Computed values

The (010) surface of GeSiC [C2/m] (film 6.9 angstroms in thickness) was studied in DFT-PBEsol (remark: doubtful: it includes the strain energy of another functional's geometry), where its specific surface energy equals 1.24 J/m2.

Within DFT (LDA), α-quartz silica is found to have a theoretical VBM–CBM gap of 5.71 eV. As measured, SiO2 (P3221) has a band gap of 8.9 eV (α-quartz).

A (10-10) thin film of palladium ditelluride (approximately 11 Å thick, with Se on the outermost Te sites) was studied in DFT-PBEsol, where its work function Φ equals 5.27 eV.

Within DFT-PBE, the (11-20) surface of InGa2As2Bi [P3m1] (film 4.3 angstroms in thickness) is found to have a theoretical VBM–CBM gap of 1.23 eV.

The (100) surface of Al6P3As2Sb [C2] (film 18.0 angstroms in thickness) was studied in HSE03, where its theoretical minimum direct energy gap equals 1.249 eV.

A Cd-for-Ga substitution in barium lanthanum gallium oxide (BaLaGaO4) [P2_12_12_1] (1 of 4 replaced) was studied in DFT-PBE, where its substitution energy equals 4.04 eV.

The (11-20) surface of diniobium carbide [P-3m1] (film 7.8 angstroms in thickness) was studied in DFT-PBE, where its work function Φ equals 3.40 eV.

Within PET-OMat-S (machine-learned potential), Ge7Sn3 [Imm2] is found to have a Voigt–Reuss–Hill shear modulus of 32.62 GPa, a Young's modulus E in the Hill approximation of 79.91 GPa, a highest zone-center phonon frequency of the computed cell of 257.1 cm-1, a polycrystalline Poisson's ratio ν (Hill average) of 0.225, an empirical-model Hv of 4.926 GPa and a polycrystalline longitudinal elastic wave velocity vl of 4.194 km s⁻¹.

The (001) surface of MgSiO3 [C2/m] (22.2 Å film) was studied in PBE+D3(BJ) (remark: doubtful: it includes the strain energy of another functional's geometry), where its specific surface energy equals 1.95 J/m2.

Within EAM (force field), the Fe-Co-Ni compound Fe2Co2Ni [Imm2] is found to have a Voigt–Reuss–Hill shear modulus of 46.40 GPa, a Young's modulus E in the Hill approximation of 126.2 GPa, a highest zone-center phonon frequency of the computed cell of 288.4 cm-1, a polycrystalline Poisson's ratio ν (Hill average) of 0.360, a polycrystalline longitudinal elastic wave velocity vl of 4.996 km s⁻¹ and a shear sound speed (polycrystalline) of 2.338 km s⁻¹.

Within DFT-r2SCAN, the Ru-Ir-Co compound RuIrCo3 [Cm] (remark: doubtful: it includes the strain energy of another functional's geometry) is found to have an E_form of 0.16 eV per atom.

Within PET-OMat-S (machine-learned potential), In4Al4AsP3Bi4 [Imm2] is found to have a Voigt–Reuss–Hill shear modulus of 19.27 GPa, a Young's modulus E in the Hill approximation of 50.59 GPa, a highest zone-center phonon frequency of the computed cell of 346.1 cm-1 and an enthalpy of mixing ΔH_mix from the Pmm2 end members InAlAsBi and InAlPBi of 1.162 meV atom⁻¹.